- bare Ru(0001) versus methylated amorphous SiO2 (a model of SiOCH), with 2.8 Si-CH3 and 1.4 OH per nm², initial uptake of tetrakis(dimethylamido)titanium with no inhibitor, precursor pressure of 10 Pa: transition-state theory on rev-vdW-DF2//r2SCAN+rVV10 (no better than guessing on published processes) (remark: this method missed its lab check on sticking probabilities; first steps on ideal surfaces, not a film's selectivity; one patch of a glass that a learned potential made; the slab may have a lower form; this approach missed its lab check on selectivity; uptake on Ru(0001) may be too high; uptake on SiOCH may be too high) log10 of the relative uptake rate on Ru(0001) versus SiOCH at 150 °C 0.0, log10 of the relative uptake rate on Ru(0001) versus SiOCH at 250 °C 0.0, log10 of the relative uptake rate on Ru(0001) versus SiOCH at 350 °C 0.0